{"formula": "monoclinic (P21/c) Hf0.5Zr0.5O2 with Cd on 6.25% of the cation sites and compensating vacancies on 3.12% of the O sites", "case": "stress-free, one quasi-random Hf15Zr15Cd2O62 cell", "xc": "r²SCAN+rVV10", "effective CN of Cd": 5.4, "mean bond length around Cd [Å]": 2.251, "effective CN of Hf": 6.6, "mean bond length around Hf [Å]": 2.123, "effective CN of Zr": 6.5, "mean bond length around Zr [Å]": 2.134}
{"formula": "monoclinic (P21/c) Hf0.5Zr0.5O2 with Cd on 9.38% of the cation sites and compensating vacancies on 4.69% of the O sites", "case": "stress-free, one quasi-random Zr15Hf14Cd3O61 cell", "xc": "r²SCAN+rVV10", "effective CN of Cd": 5.6, "mean bond length around Cd [Å]": 2.265, "effective CN of Hf": 6.5, "mean bond length around Hf [Å]": 2.119, "effective CN of Zr": 6.4, "mean bond length around Zr [Å]": 2.130}
{"formula": "Cd-substituted Pbca HfO2 (antipolar orthorhombic), Cd/(all cations) = 3.12%, compensating O vacancy site fraction = 1.56%", "case": "stress-free, one quasi-random Hf31CdO63 cell", "xc": "r²SCAN+rVV10", "effective CN of Cd": 5.8, "mean bond length around Cd [Å]": 2.278, "effective CN of Hf": 6.8, "mean bond length around Hf [Å]": 2.130, "effective CN of O": 3.4, "mean bond length around O [Å]": 2.131}